Simulation summary

AlPt2TiSr (space group I-4m2), Sn_Al, 1 out of 5
functional: HISS
density of states within about 0.4 eV of the Fermi level: 0.601 states/eV per atom

NbTa2TiC4 (space group P4/mmm), Ta_Nb^{0}, vs. pure elements, 32 atoms/cell
functional: TPSS
remark: doubtful: it includes the strain energy of another functional's geometry
formation energy: -0.28 eV

CoMo3V4 (space group P4/mmm), Hf_Mo (8-fold site), 1 out of 12
functional: PET-OMat-S (machine-learned potential)
substitution energy: 0.84 eV

Sn4Cu(100) surface (space group P4/nbm), 12.6 Å thick film
functional: DFT-HSE06
remark: doubtful: the cells may differ in a second way, such as a distortion that only some of them made, so their differences needn't come from the stated change
work function: 4.14 eV

TaV5W6, (001) film, about 13 Å thick ({110} on the underlying cubic axes), with Nb for the outermost V
functional: DFT-HSE06
computed band gap: 0.00 eV

Mn2CoNi3Au2N (space group Fmm2)
functional: DFT-HSE06
density of states within about 0.4 eV of the Fermi level: 0.235 states/eV per atom
spin polarisation near the Fermi level: -9.92 %
largest spin moment on one atom: 3.657 μB

KLiAgVO4 (space group I-4)
functional: PBEsol+U
electron effective mass: 1.02 electron masses

Al2Cu4Sr3(110) surface (space group C2/m), 16.0 Å thick film
functional: HISS
remark: doubtful: it includes the strain energy of another functional's geometry
surface energy: 0.94 J/m²

MoAl2Sr3O9 (space group P-3m1), Mo_Al^{0}, vs. pure elements, 45 atoms/cell
functional: DFT-HSE06
remark: doubtful: it includes the strain energy of another functional's geometry
formation energy: 3.30 eV

AuZr(110) surface (space group P4/mmm), 10.7 Å thick film
functional: LDA+SOC
work function: 4.10 eV

BiCu2Pd9 (space group P4/mmm), V_Pd^{0} (site 3 of 4), vs. pure elements, 24 atoms/cell
functional: PET-OMAD-S (machine-learned potential)
formation energy: 1.39 eV

Co3FeSc2 (space group R-3m)
functional: DFT-HSE06
density of states within about 0.4 eV of the Fermi level: 0.408 states/eV per atom
spin polarisation near the Fermi level: -33.37 %
largest spin moment on one atom: 2.915 μB

BaPdAgSb2 (space group Cmme), Bi substituting for Sb (4-fold site), 1 in 12
functional: mBEEF
density of states within about 0.4 eV of the Fermi level: 0.371 states/eV per atom

La4Ge3 (space group I-43d), Si_Ge, 1 out of 12
functional: DFT-r2SCAN
lattice constant a: 9.390 Å
mean distance from the doped site to its 8 nearest neighbours: 3.251 Å
change in volume per atom: -0.171 %

RuAsTe(001) surface (space group P21/c), 5.9 Å thick film
functional: DFT (LDA)
work function: 5.02 eV

MoW2Ta(110) surface (space group Fm-3m), 4.5 Å thick film
functional: DFT-HSE06
remark: doubtful: it includes the strain energy of another functional's geometry
surface energy: 3.30 J/m²